| formula | space group | system | measured | functional | Néel temperature from energy mapping [K] |
|---|---|---|---|---|---|
| Ni$_2$AgKF$_6$ | Pmn2$_1$, no. 31 | - | - | r2SCAN+U fit to orders, Monte Carlo | 162 |
| scacchite (manganese(II) chloride) | - | - | Néel temperature = 2 K | r2SCAN+U+rVV10 fit to orders, Monte Carlo | 8 |
| sodium tetrachloroferrate | P2$_1$2$_1$2$_1$, no. 19 | - | - | r2SCAN+U+rVV10 fit to orders, Monte Carlo | 12 |
| sodium ferrite | C2, no. 5 | transition: Néel | NaFeO2 (β, orthorhombic, Pna21): Néel temperature = 723 K | r2SCAN+U fit to orders, Monte Carlo | 740 |